DFT results

Ta3W4Mo2 (P-3m1)
functional: DFT (PBEsol)
formation energy from the elements: -0.08 eV atom⁻¹

MgBeSn2P4 (I-4, no. 82)
functional: hybrid DFT (HSE06)
formation energy from the elements: -0.31 eV atom⁻¹